{"compound": "Pd6In3Ti2Ga", "space_group": "No. 65", "method": "GGA-PBEsol", "cell volume per atom [Å³/atom]": 16.1}
{"compound": "TaNi5", "space_group": "No. 189", "system": "cell parameters taken from VNi5", "method": "HISS", "calculated E_gap [eV]": 0.00}
{"compound": "LaZrSi3", "space_group": "No. 194", "system": "cell parameters taken from LaTaSi3", "method": "TPSS", "average DOS within approximately ±0.2 eV of the Fermi level [states/eV per atom]": 0.251}
{"compound": "MgCd5Se6", "space_group": "C222", "method": "r²SCAN", "cell volume per atom [Å³/atom]": 28.4}
{"compound": "Hg2Cd4S3Se3", "space_group": "No. 156", "method": "GGA-PBEsol", "calculated E_gap [eV]": 0.00}
{"compound": "Hg2Cd3S4Se", "space_group": "No. 160", "method": "PET-OMat-S (machine-learned potential)", "C44 [GPa]": 14.67, "polycrystalline Poisson's ratio ν (Hill average)": 0.350, "polycrystalline longitudinal elastic wave velocity v_l [km s⁻¹]": 3.531, "transverse sound velocity v_t of the polycrystalline aggregate [km s⁻¹]": 1.697, "elastic Debye temperature θ_D [K]": 188.9}
{"compound": "Au4CuGaAs", "space_group": "No. 123", "method": "HSE06", "remark": "doubtful: it relaxed to a cell whose proportions differ from the given one's by over 8%", "lowest optical phonon frequency at Γ (imaginary shown as negative) [1/cm]": 32.31}
{"compound": "BaZrAsPO8", "space_group": "No. 8", "system": "-2.4% isotropic strain within the (001) plane", "method": "LDA", "calculated lowest direct bandgap [eV]": 4.184}
{"compound": "RbPCl6", "space_group": "No. 12", "method": "GGA-PBEsol", "cell volume per atom [Å³/atom]": 28.3}
{"compound": "WMo5", "space_group": "Cmmm", "method": "GGA-PBEsol", "average DOS within approximately ±0.2 eV of the Fermi level [states/eV per atom]": 0.601, "Drude plasma energy ħω_p averaged over directions [eV]": 8.253, "orientation-averaged ρλ product [10⁻¹⁶ Ω m²]": 6.460}
{"compound": "Na2Ga2S2TeSe", "space_group": "No. 6", "method": "HSE06", "calculated E_gap [eV]": 1.11}
{"compound": "CaMgAsCl", "space_group": "No. 166", "system": "external pressure of 6 GPa", "method": "HSE06+D3", "cell volume per atom [Å³/atom]": 21.5}